First-principles data

With DD-PBE0, we obtain for amorphous Ga-Zn-O (Ga:Zn = 1:2) containing one interstitial O2 molecule (remark: a learned potential made the glass; not checked against measurements, and a related check on crystals missed) a standard deviation across sites adjacent to voids of the effective correlation energy U of 0.28 eV.